{"formula": "Hf4TaNbSe6Te6", "sg": "P1", "xc": "SevenNet-0 (machine-learned potential)", "remark": "doubtful: it includes the strain energy of another functional's geometry", "formation energy [eV/atom]": -0.93}
{"formula": "Ti2TaRu3", "sg": "#65", "xc": "GAM", "remark": "doubtful: it includes the strain energy of another functional's geometry", "formation energy [eV/atom]": -0.59}